Computed values

At the PBEsol with spin-orbit coupling level, As3Ca [P-1, triclinic] shows an E_inv (PBEsol, negative for inverted bands) of -0.59 eV.